formula  symmetry  theory  result
Tl2Cu2SnTe4  Fmm2  HSE06  calculated least direct gap 0.93 eV; calculated band gap with spin-orbit coupling 0.59 eV
Hf3GeO8  I-42m  HSE06  calculated least direct gap 6.57 eV; density 9.44 g/cm³; energy above competing phases 16 meV/atom